Computed values

bilayer of α-In2Se3 (fourfold side up) on α-In2Se3 (fourfold side down) in AbBcA AcBbA stacking, ε_biaxial = -2%, registry given bottom first, anions in caps; rev-vdW-DF2 (remark: not checked against measurements; a layer's own planes slip at some shifts, so it may keep its form only by symmetry; sensitive to the choice of valence shells); total energy minus that of the AbBcA BaCcB-stacked structure: 98.12 meV per unit cell; interlayer distance between facing atomic planes: 3.781 Å